First-principles data

Crystal; Space group; Case; Theory; Remark; Result
Sb2S3; -; sheet, +0.5% biaxial strain in its plane; SCAN; -; "E_strained − E_unstrained 0.187 meV per atom; mean normal membrane stress (tension positive) 0.537 N/m"
monoclinic Cd2HgMg2Te6Zn; C2; -1% equibiaxial strain in (100); LDA; -; cell volume per atom 31.5 Å³/atom
zinc-blende GeSi; -; at p = 4 GPa; MACE-MPA-0 (machine-learned potential); -; "G_Hill 43.63 GPa; modulus of elasticity (Hill average) 114.3 GPa; elastic stiffness coefficient c11 137.5 GPa; elastic stiffness coefficient c12 82.11 GPa; elastic stiffness coefficient c44 59.19 GPa"
monoclinic Cd3HgS6Zn2; Cm; -; RPBE; -; calculated energy band gap 1.11 eV
trigonal Ge3Si; P3m1; [0001]–[11-20] shear strain: +2.25%; PET-OMat-S (machine-learned potential); without LO-TO splitting; highest phonon wavenumber at q = 0 (without LO–TO splitting) 381 cm⁻¹
orthorhombic O6Si2Sn; C222; at p = 4 GPa; rev-vdW-DF2; doubtful; directional harmonic mean hole mass ⟨1/mh*⟩⁻¹ 2.302 m_0
rhombohedral C3NTi4; R-3m; (0001) plane strained biaxially by -2.25%, remaining dimensions unchanged; MACE-MPA-0 (machine-learned potential); -; "E_strained − E_unstrained 23.19 meV per atom; average in-plane stress (σxx + σyy)/2 (tensile > 0) -17.29 GPa"
hexagonal Ga2SeTe; P-6m2; -1.6% uniaxial deformation along [11-20]; PBE+D3(BJ); -; "directional harmonic mean hole mass ⟨1/mh*⟩⁻¹ 0.117 m_0; E_strained − E_unstrained 1.796 meV per atom; applied uniaxial stress (σ > 0 for tension) -1.250 GPa"
orthorhombic CNbOW; Pmma; -; r²SCAN; -; calculated energy band gap 0.00 eV
fluorite-type CoSi2; Fm-3m; +3% shear strain between [001] and [110]; GFN1-xTB (tight binding); -; "E_strained − E_unstrained 2.247 meV per atom; shear stress σs 1.661 GPa"
orthorhombic Si2VZr; Pmmm; constrained to the TiVSi2 lattice; PBEsol; -; "electronic density of states near the Fermi level (within about 0.2 eV) 0.653 states/eV per atom; Fermi-surface average of vF 4.065 10⁵ m/s"
CsKMgSe2; P-4m2; -; PET-OMat-S+D3(BJ) (machine-learned potential); -; E_f -0.85 eV per atom
hexagonal Ga3Hf3Ti2; P6_3/mcm; +1.2% equibiaxial strain in (0001); PET-OMAD-S (machine-learned potential); -; cell volume per atom 18.0 Å³/atom
monoclinic CoIrSi; Pm; -; r2SCAN+rVV10; -; net spin moment 0.40 Bohr magnetons per atom
trigonal Al3As2Sb; P3m1; -; PBEsol; -; compression modulus 64 GPa
CoFe2O4; Fd-3m; +1% biaxial strain in the (001) plane; PBEsol; -; calculated energy band gap 0.00 eV